Computed values

formula, space group, case, functional, remark, result
CsMgAsO4·6H2O, #216, hole carriers, r2SCAN+SOC, "The holes are so heavy that they may hop rather than move in bands, which the calculation assumes", thermopower at 900 K for a doping level of 1e+18 cm⁻³ 844 μV/K; thermopower at 900 K for a doping level of 1e+19 cm⁻³ 645 μV/K; thermopower at 900 K for a doping level of 1e+20 cm⁻³ 446 μV/K; thermopower at 900 K for a doping level of 1e+21 cm⁻³ 246 μV/K
ZnMoN2 (zinc molybdenum nitride), #194, -, HSE06+SOC, -, intrinsic carrier concentration ni at T = 600 K 6.9e+15 per cm³; intrinsic carrier concentration ni at T = 900 K 3e+17 per cm³